First-principles data

HSE06 run on In2Ga5AlAs8 [P3m1] finished: average electron effective mass = 0.06 m₀
mBEEF run on InGa4AlN6 [P3m1] finished: average electron effective mass = 0.18 m₀
r2SCAN+D3(BJ) run on La2Y2TeSe3At4 [Cm] (remark: doubtful) finished: average electron effective mass = 1.84 m₀
r²SCAN run on Sr3CaSn2O8 [Pm] finished: average electron effective mass = 0.38 m₀
HISS+SOC run on Cd2Zn2SSe3 [R3m] finished: average electron effective mass = 0.15 m₀
WC run on KC2N2Br [C2/m] (remark: doubtful) finished: average electron effective mass = 1.25 m₀
r²SCAN run on CsZnP [P6_3/mmc] finished: average electron effective mass = 0.37 m₀
GGA-PBEsol run on MgCu2Se2 [P-3m1] finished: average electron effective mass = 0.07 m₀